DFT results

Ti3Fe5RuSi3 in Imm2 by SevenNet-l3i5 (machine-learned potential) => Hill shear modulus 61.07 GPa, VRH-averaged elastic modulus E 168.2 GPa, maximum zone-centre vibrational frequency of the computational cell 349.2 cm⁻¹, ΔH_mix relative to TiFe2Si (Fm-3m) and TiRu2Si (Fm-3m) 55.90 meV per atom, ν_VRH 0.377, polycrystalline longitudinal sound velocity 6.621 km s⁻¹
Mg3Y4Ir in P4/mmm, Lu_{Y} (14-fold site), 1 in 16 by r²SCAN => unit-cell parameter a 3.598 Å, lattice parameter c 15.67 Å, mean dopant-site bond length (CN = 14) 3.470 Å, ΔV_atom/V_atom -0.424 %